First-principles data

formula, symmetry, functional, Voigt–Reuss–Hill shear modulus [GPa], Hill-averaged Young's modulus [GPa], c11 [GPa], c12 [GPa], c13 [GPa], c33 [GPa]
LaNiGe2Sn, I4mm, PET-OMat-S (machine-learned potential), 26.68, 71.93, 111.5, 73.04, 56.08, 117.8